DFT results

crystal, space group, system, theory, remark, result
Ga1 In2 Sb3, "P3m1, trigonal", "neutral Ga monovacancy (V_Ga), 24-atom simulation cell", DFT-PBEsol, doubtful, density of states within about 0.4 eV of the Fermi level 0.331 states/eV per atom
Ga1 Si1 V6, "Pm-3, cubic", "Ge substituting for Si (Ge_Si), 1/4 substitution", DFT-PBE, doubtful, density of states within about 0.4 eV of the Fermi level 1.296 states/eV per atom; spin polarisation near the Fermi level -7.71 %; net spin moment of the cell 4.607 μB
C1 Ge1 Si1 Sn1, "P3m1, trigonal", "N substituting for C (N_C), N doping level: 11.1%", DFT-PBE, -, density of states within about 0.4 eV of the Fermi level 0.130 states/eV per atom
Al6 Nb1 Ti1, "Cmmm, orthorhombic", "neutral Nb on the Ti site (Nb_Ti), 48-atom simulation cell", DFT-r2SCAN, -, density of states within about 0.4 eV of the Fermi level 0.286 states/eV per atom
C5 Ge1 Sn6, "P3m1, trigonal", -, DFT-r2SCAN, -, density of states within about 0.4 eV of the Fermi level 0.121 states/eV per atom
Pt2Si3, P63/mmc, -, DFT-PBE, -, density of states within about 0.4 eV of the Fermi level 0.281 states/eV per atom
Cu1 Ga3 La1, "I4mm, tetragonal", "neutral La monovacancy (V_La), 25-atom simulation cell", r2SCAN+SOC, -, density of states within about 0.4 eV of the Fermi level 0.359 states/eV per atom
Ta1 Te4 W1, "P-6m2, hexagonal", "Sb substituting for Te (Sb_Te) (next to 3 Ta), Sb doping level: 6.25%", rev-vdW-DF2, -, density of states within about 0.4 eV of the Fermi level 0.461 states/eV per atom
Ge9 Sn1, "R3m, rhombohedral", "Ga substituting for Sn (Ga_Sn), 1/4 substitution", GFN1-xTB (tight binding), -, density of states within about 0.4 eV of the Fermi level 0.109 states/eV per atom
LiPtAl2, Fm-3m, "neutral Al-on-Li antisite, 32-atom cell", DFT-PBEsol, -, density of states within about 0.4 eV of the Fermi level 0.209 states/eV per atom
A15 W, -, -, PBE+rVV10L, -, density of states within about 0.4 eV of the Fermi level 0.436 states/eV per atom
C2 V1 W1, "Pmm2, orthorhombic", "B substituting for C (B_C) (next to 4 V and 2 W), B doping level: 25%", DFT-PBEsol, -, density of states within about 0.4 eV of the Fermi level 0.793 states/eV per atom
N6 Sn1 Ti5, "C2/m, monoclinic", "neutral Sn on the Ti site (Sn_Ti) (site 2 of 3), 24-atom simulation cell", DFT-PBE, -, density of states within about 0.4 eV of the Fermi level 0.462 states/eV per atom
Ag3 Al4, "I4/mmm, tetragonal", "B substituting for Al (B_Al) (next to 4 Ag and 8 Al), 1/20 substitution", DFT-PBEsol, -, density of states within about 0.4 eV of the Fermi level 0.331 states/eV per atom
hP12-WB2, P63/mmc, -, rev-vdW-DF2, -, density of states within about 0.4 eV of the Fermi level 0.284 states/eV per atom
C3 N3 Nb4 Ta2, "P3m1, trigonal", "Si substituting for C (Si_C) (site 3 of 3), Si doping level: 11.1%", DFT-PBEsol, -, density of states within about 0.4 eV of the Fermi level 0.381 states/eV per atom